First-principles data

Zr(NEtMe)4 adsorbed on Ru(0001), with a quarter layer of O in hcp hollows (2×2), associative (non-dissociative) adsorption at 0.57 nm⁻² by vdW-DF2 => shortest bond length between an Zr atom of the adsorbate and an O atom of the surface 2.16 angstrom
ZrCl4 adsorbed on the hydroxylated (110) surface of rutile SnO2 carrying 4.7 terminal and 4.7 bridging OH per nm², associative (non-dissociative) adsorption at 0.78 nm⁻² by r²SCAN+rVV10 => shortest bond length between an Zr atom of the adsorbate and an O atom of the surface 2.22 angstrom, length of the shortest O-H···Cl H-bond, measured from the surface H atom to the acceptor 2.04 angstrom, largest Δr(Zr–Cl) upon adsorption 0.209 angstrom
Zr(OEt)4 adsorbed on α-cristobalite SiO2(101) with 4.9 single silanols per nm², associative (non-dissociative) adsorption at 0.61 nm⁻² by r²SCAN+rVV10 => shortest bond length between an Zr atom of the adsorbate and an O atom of the surface 2.43 angstrom, O-H(surf)···O hydrogen bond length (shortest, H···O) 1.61 angstrom, largest Δr(Zr–O) upon adsorption 0.121 angstrom, largest Δr(C–O) upon adsorption 0.033 angstrom
TiN(111) with 1 ML O on the next N sites, H on 1/3 of the O, and adsorbed ZrCl4, associative (non-dissociative) adsorption at 1.08 nm⁻² by rev-vdW-DF2 (remark: an idealized termination) => shortest bond length between an Zr atom of the adsorbate and an O atom of the surface 2.05 angstrom
Zr(NMe2)4 adsorbed on bare β-Ga2O3(010), associative (non-dissociative) adsorption at 0.73 nm⁻² by r²SCAN+rVV10 (remark: partly dissociated, with a bond stretched by over 18%; the surface is metastable, as it has a lower form; a bond of the surface opens) => shortest bond length between an Zr atom of the adsorbate and an O atom of the surface 2.06 angstrom, shortest bond length between an N atom of the adsorbate and an Ga atom of the surface 1.94 angstrom, largest Δr(Zr–N) upon adsorption 0.505 angstrom, largest Δr(C–N) upon adsorption 0.045 angstrom, largest Δr(C–H) upon adsorption -0.010 angstrom